Benchmark for SrSc2O4 (Pnma)

Density
- calculated, DFT (PBEsol): 4.68 g/cm³
- calculated, hybrid DFT (HSE06): 4.61 g/cm³
- calculated, SCAN: 4.63 g/cm³
- calculated, DFT (r2SCAN): 4.6 g/cm³
- measured: 4.59 g/cm³